DFT results

Calculations on TaW2Mo2 (I4/mmm) with HSE06 (remark: doubtful: it includes the strain energy of another functional's geometry) yield a ΔEf of -0.09 eV/atom.